DFT results

Cl/c-TaN(100) (cubic phase) with 15.6 Cl atoms nm⁻² adsorbed on the originally clean surface, reaction 1/2 Cl2(g) → Cl(surface), 0.77 nm^2 surface supercell | RPBE//r2SCAN+rVV10 (remark: not checked against measurements; a rebuilt layer, which a real surface needn't reach; r2SCAN+rVV10's magnetism here may be an artefact; the slab may be too thin; the starting surface has a lower form) | mean reaction energy (from zero up to this coverage): -1.88 eV | mean reaction energy (from 10.4 per nm² up to this coverage): -1.86 eV